First-principles data

Compound	Symmetry	Method	Result
TlCdCoCl5	C2/c	r2SCAN+U+rVV10 shifted to the HSE06 gap	n(589 nm) at 24° from the a axis 1.88; n(589 nm) at 46° from c 1.90; refractive index for 589 nm light polarised parallel to the b-axis 1.91
C30H20Cu4N2O16	P-1	r2SCAN+rVV10	magnetic moment 0.00 μB/atom